First-principles data

Task: estimate the DFT (PBEsol) result for carbon-site silicon (SiC) in MnHgC4N4Se4 (I-4, tetragonal) (1 in 8).
Answer: net spin magnetization integrated over the cell 10 Bohr magnetons and largest local spin magnetic moment μ_spin 3.902 Bohr magnetons

Q: What does DFT-LDA give for the (100) surface of Sc2Zn2Sn (P4/mbm) (10.2 Å film)?
A: The work function φ is 3.7 eV.

Q: What does HISS give for a neutral missing bismuth atom (VBi) in BaPd4Bi2 (P4_2/mnm, tetragonal) (28-atom cell)?
A: The average DOS within approximately ±0.4 eV of the Fermi level is 0.404 states/eV per atom.

Q: What does N12-SX give for hexagonal YH3O3(0001) (8.7 Å film)?
A: The calculated smallest direct gap is 5.368 eV.